Simulation summary

crystal, space group, method, average distance from the Pb site to its 12 nearest neighbors [Å]
In2Pb, C2/m, DFT (PBEsol), 3.399